Computed values

1. CoSi in P4/mmm, tetragonal: WC atomic volume 10.5 Å³ per atom
2. CrNaO2 in C2/m, monoclinic: GGA-PBEsol d_min(Na–first shell) 2.328 Å, distance from Na to its farthest first-shell neighbor 2.342 Å
3. PdCs2Br3Cl in Amm2, orthorhombic: GGA-PBEsol atomic volume 39.4 Å³ per atom
4. HfTaMoC3 in C2/c, +1% uniaxial strain along [010]: GGA-PBE distance from C to its farthest first-shell neighbor 2.296 Å, mean ε_trans -0.246 %
5. MoSTe in Pm, monoclinic: r²SCAN (remark: doubtful: it includes the strain energy of another functional's geometry) formation energy per atom -0.59 eV per atom
6. Heusler SnAg2Li in Fm-3m, cubic: MACE-MPA-0 (machine-learned potential) formation energy per atom -0.23 eV per atom
7. HgCdSe2 in P3m1, trigonal: MACE-MPA-0+D3(BJ) (machine-learned potential) (remark: without LO-TO splitting) highest Γ-point phonon frequency 171 cm-1
8. wurtzite SiGe: r²SCAN total-energy difference E − E_P3m1 4.80 meV/atom